Simulation summary

ordered In<sub>0.8</sub>Al<sub>0.2</sub>P<sub>0.8</sub>As<sub>0.2</sub> (No. 160), +2% biaxial strain in the (11-20) plane, other dimensions held | DFT-HSE06 | mean distance to the nearest neighbour 2.534 Å | shortest distance from In to its first shell of neighbours 2.568 Å | longest distance from In to its first shell of neighbours 2.676 Å
TaW<sub>2</sub>N<sub>3</sub> (No. 155), on the lattice of TaV2N3 | DFT-r2SCAN | mean distance to the nearest neighbour 2.119 Å | mean distance from the W site to its 6 nearest neighbours 2.120 Å
InGa<sub>6</sub>P<sub>3</sub>As<sub>4</sub> (No. 160), +3% biaxial strain in the (0001) plane, other dimensions held | DFT-r2SCAN | mean distance to the nearest neighbour 2.441 Å | shortest distance from P to its first shell of neighbours 2.372 Å | longest distance from P to its first shell of neighbours 2.541 Å
Ga2TeS (P4/mmm), on the lattice of Al2TeS | DFT-r2SCAN | mean distance to the nearest neighbour 2.768 Å | mean distance from the Ga site to its 6 nearest neighbours 2.779 Å